Simulation summary

Calculations on PbSnSrTe3 in #44 with DFT-r2SCAN yield a density of 6.259 g/cc, an average distance from each atom to its closest neighbor of 3.243 Å, a lattice parameter along the a axis of 4.634 Å, a unit-cell parameter b of 6.536 Å, a c-axis lattice parameter of 13.95 Å and a ⟨d_NN⟩ (Sr site, 6-fold coordination) of 3.314 Å.

Calculations on Zr2SnN in R3m (on the lattice of Ti2SnN) with DFT-HSE06 yield an average DOS within approximately ±0.2 eV of the Fermi level of 0.228 states/eV per atom and a ⟨v_F⟩ of 8.503 10⁵ m/s.

With r²SCAN+D4, we obtain for Hg4Cd2Se5S in #8 an alloy formation enthalpy from the Cmc21 parent compounds CdHg2S3 and CdHg2Se3 of -0.815 meV per atom.

With AFQMC, we obtain for antimony telluride iodide in #156 a cohesion energy of 2.450 eV/atom.

Calculations on Sr4MnCuO6 in C2/m with OFR2 yield a maximum atom-resolved spin moment of 3.085 Bohr magnetons.

Calculations on zinc-blende AlP in F-43m (+2.4% uniaxial strain along [111]) with DFT (LDA) yield a total energy per atom referenced to zero strain of 5.369 meV per atom and a σ_uniaxial (tensile > 0) of 3.589 GPa.

Calculations on Ga4InSb5 in #119 with DFT-r2SCAN yield a lowest ω_opt(Γ) (< 0 if imaginary) of 39.73 cm^-1, a lattice thermal conductivity at 300 K, averaged over x, y and z of 15.47 W/mK, a κ_L perpendicular to c at 300 K of 17.83 W/mK and an orientation-averaged phonon thermal conductivity at 300 K for isotopically pure material of 15.69 W/mK. Measurements on Ga0.8In0.2Sb (alloy, F-43m) find a thermal conductivity of 0.068 W/(cm K), or 6.8 W/(m K) (polycrystal, 300 K).

Calculations on silicon(IV) oxide in #9 (+1.6% biaxial strain in the (010) plane) with MACE-MPA-0 (machine-learned potential) yield a total energy per atom referenced to zero strain of 2.233 meV per atom and an average of the two in-plane principal stresses (tension taken as positive) of 1.413 GPa.

Calculations on MnAg2AuS4 in I-42m (-0.5% biaxial strain in the (001) plane) with DFT-PBEsol yield a net magnetization of 0.24 μB per atom.

With GFN1-xTB (tight binding), we obtain for B2NP in #115 a m_e* of 0.63 m_e.

With DFT-PBEsol, we obtain for Zn4CuAg in #12 (remark: without LO-TO splitting) a highest optical phonon frequency at Γ of 214 cm^-1.

Calculations on Hf2TeSe4S2 in C2 with mBEEF (remark: doubtful: it includes the strain energy of another functional's geometry) yield an E_form of -0.97 eV/atom.

With DFT-HSE06, we obtain for TlCdCsCl6 in #149 (-1.5% biaxial strain in the (0001) plane) a calculated E_g (direct) of 3.500 eV.

Calculations on WVTi2 in #225 with DFT-HSE06 yield a volume of 15.9 A^3/atom.

With DFT-PBEsol, we obtain for In2Ni4Rh2BC in #139 an average DOS within approximately ±0.2 eV of the Fermi level of 0.688 states/eV per atom.

Calculations on ZnLuPO in #166 (-0.8% uniaxial strain along [1-100]) with MACE-MPA-0 (machine-learned potential) yield a volume of 16.0 A^3/atom.